[DFT-r2SCAN] tetragonal In2GeTe4 (I-4), (100) facet: E_surf = 0.19 J/m2
[DFT-r2SCAN] monoclinic ZrO2 (P21/c), interstitial Ag (remark: may include the filling of a band): binding energy (BE) of one additional Ag atom = -5.78 eV
[DFT-r2SCAN] tetragonal Sc5Si4 (P41212): volume = 18.9 Å³ per atom
[DFT-HSE06] tetragonal Li2TiF6 (P42/mnm): theoretical smallest direct gap = 6.78 eV
[the study of a defect (r2SCAN+rVV10, against HSE06's band edges)] rock-salt PbSe (Fm-3m), interstitial N: defect formation energy (DFE) with E_F at the center of the band gap, under defect-favoring growth conditions = 3.79 eV, interstitial formation energy at mid-gap (elemental reference) = 2.76 eV
[r2SCAN+U] rhombohedral LaFe(BO3)2 (R-3), (10-14) facet: ionization energy = 6.24 eV
[r2SCAN+U] triclinic Lu7FeW8O32 (P1): G-modulus = 66 GPa, modulus of elasticity = 174 GPa
[r2SCAN+rVV10] orthorhombic Ba3Pd2Cu (Pnma), (101) facet: E_surf = 0.46 J/m2
[G₀W₀@r2SCAN] β-NaGaO2: theoretical E_g^G₀W₀ = 5.83 eV
[DFT-r2SCAN] tetragonal Ga2MoO6 (P42/mnm), Be interstitial (Be_i): binding energy (BE) of one additional Be atom = 4.06 eV, relaxation volume Ω_rel of an interstitial beryllium atom = 12.8 Å3, change in total magnetic moment of the cell on adding one Be atom = 2 μ_B
[HSE06+D3] tetragonal CdBe4Te5 (I-4m2): theoretical smallest direct gap = 2.33 eV, theoretical band gap with SOC = 2.05 eV, density = 5.57 g/cc, E_compound − E_competing phases = 37 meV/atom
[r2SCAN+rVV10] tetragonal NbAs (I41md), (114) facet: E_surf = 2.39 J/m2